When a pair made of a native O interstitial and H in an interstitial position in alpha-quartz silica [P3221] (charge 0, spin 1/2, about C1 symmetry, nucleus: O with 1 H at 0.98 Å and 1 Si at 1.95 Å, part of the defect and with the most spin) is calculated with DD-PBE0 on HSE06 geometries, the a_iso(¹⁷O) is -62.6 MHz, the ¹⁷O anisotropic hfi parameter (A∥ − a)/2 is -129 MHz, the ¹⁷O NQCC is 11.3 MHz and the net unpaired spin inside the atomic Voronoi polyhedron is 0.741 electrons.
We ran PBEsol on HSE06 geometries on an As-for-O substitution in alpha-aluminum oxide (charge 0, spin 1/2, about C2 symmetry, nucleus: O with 4 Al at 1.80 to 2.17 Å, 2.82 Å from the atom with the most spin, mean of 2 alike) and found that its a_iso(¹⁷O) is -7.76 MHz, its ¹⁷O anisotropic hfi parameter (A∥ − a)/2 is -2.19 MHz, its ¹⁷O NQCC is 2.12 MHz and its net unpaired spin inside the atomic Voronoi polyhedron is 0.013 electrons.
When a Ru-for-Hf substitution in monoclinic hafnia (charge -1, spin 1/2, about C1 symmetry, nucleus: O with 3 Hf at 2.13 to 2.23 Å and 1 Ru at 2.23 Å, 2.23 Å from the atom with the most spin) is calculated with HSE06, the a_iso(¹⁷O) is -6.35 MHz, the ¹⁷O anisotropic hfi parameter (A∥ − a)/2 is -2.10 MHz, the ¹⁷O NQCC is -1.98 MHz, the quadrupolar asymmetry parameter ηQ is 0.33, the net unpaired spin inside the atomic Voronoi polyhedron is 0.011 electrons and the PAW-sphere s spin population of the atom is 0.001 electrons.